[LAK on r2SCAN geometries] InGaZnO4 (amorphous, quench rate = 270 K/ps), O atom (bonded to 2 In and 1 Ga; 2.97 Å from the defect) at interstitial H (charge -1; as a hydroxyl; nearest metals Ga at 2.3 Å, Ga at 2.6 Å, In at 2.9 Å, Ga at 2.9 Å and Zn at 3.0 Å) (remark: such values missed their lab check; a learned potential made the glass; metals trap two of the electrons, and in HSE06 such forms are almost never as stable as charge +1; includes a lasting rearrangement of the glass): ¹⁷O NMR quadrupolar coupling parameter C_Q = 5.10 MHz